| formula | system | functional | surface energy [J m-2] |
|---|---|---|---|
| hexagonal NbSi<sub>2</sub> | (0001) surface, 8.8 Å slab | PET-OMat-S (machine-learned potential) | 1.87 |